| formula | space group | case | theory | remark | E_form [eV per atom] | expt. |
|---|---|---|---|---|---|---|
| Ta2NbAu | P4/mmm | - | RPA@r2SCAN | - | -0.03 | - |
| Y2ZnGeO6 | R-3 | - | MS1 | - | -2.65 | - |
| Cl₂Cs₂F₄Te | I4/mmm | - | PET-MAD-S 1.6 (machine-learned potential) | - | -2.26 | - |
| magnesium dioxide | Pa3̄ | - | MS2 | doubtful: it includes the strain energy of another functional's geometry | -1.94 | formation enthalpy -148.9 kcal/mol (298 K) |
| N₆Nb₅Ta | R32 | - | r²SCAN | - | -1.34 | - |
| LaNSbZn | R3m | - | PBEsol | - | -0.73 | - |
| AgScYZn | P4mm | - | HSE06 | doubtful: it includes the strain energy of another functional's geometry | -0.35 | - |
| Ga₄La | I4/mmm | - | LDA | - | -0.53 | - |
| Al₂GaN₂P | Cm | - | PET-MAD-S 1.6 (machine-learned potential) | - | -0.88 | - |
| PtS₂Se₂Ti | P3m1 | - | r2SCAN+D3(BJ) | - | -0.95 | - |
| Ir₂MgSc₃ | P4/mmm | - | r²SCAN | - | -0.81 | - |
| Au₄GaSc₂Zn | P4/mmm | - | HSE06 | doubtful: it includes the strain energy of another functional's geometry | -0.64 | - |
| HfN₂Nb | P3̄m1 | periodic 2/2 multilayer | r²SCAN | - | -1.56 | - |
| Ga₃In₃N₈Sc₂ | P3m1 | - | LDA | doubtful: it includes the strain energy of another functional's geometry | -0.83 | - |
| Li₂Se₃Si | Imm2 | - | SG4 | - | -0.80 | - |
| C₆Ge₅Sn₃ | Cm | - | PBEsol | - | 0.67 | - |
| Mg₂Pd₃Sn | P3̄m1 | - | optB88-vdW | - | -0.71 | - |
| Al₃AuGe₂Y₃ | P6̄2m | - | PBEsol | - | -0.79 | - |
| S₇Sn₃TeV | P3m1 | - | optB86b-vdW | doubtful: it includes the strain energy of another functional's geometry | -0.56 | - |
| AlMg₂NbO₆ | Fm3̄m | - | r²SCAN | - | -2.63 | - |
| Al₂CdGeN₄ | I4̄2m | - | PET-OMat-S (machine-learned potential) | - | -0.69 | - |
| C₆MoSi₄Ti | Pmm2 | - | SCAN | doubtful: it includes the strain energy of another functional's geometry | -0.10 | - |
| Bi3SbS4Te2 | Pm | - | optB86b-vdW | - | -0.32 | - |
| Au₃Hg₂ | I4/mmm | - | HSE06 | - | 0.05 | - |
| NbO₁₂Rb₄Ta₃ | Im3̄m | - | r2SCAN+D3(BJ) | - | -2.83 | - |
| As₄BeMgSi₂ | I4̄ | - | PBEsol | - | -0.20 | - |
| MgZnHg4Se4Te2 | Cm | - | SevenNet-l3i5 (machine-learned potential) | - | -0.40 | - |
| IrSrZn | Imma | - | r²SCAN | - | -0.30 | - |
| CdMg₂O₄Zn | I4̄2m | - | LDA | doubtful: it includes the strain energy of another functional's geometry | -2.21 | - |
| Cu₃S | Cmcm | - | PBEsol | - | 0.06 | - |
| Sc6As3TeSe2 | C2/m | - | mBEEF | - | -1.55 | - |
| GaInN₇Sc₅ | R3m | - | r2SCAN+D3(BJ) | doubtful: it includes the strain energy of another functional's geometry | -1.63 | - |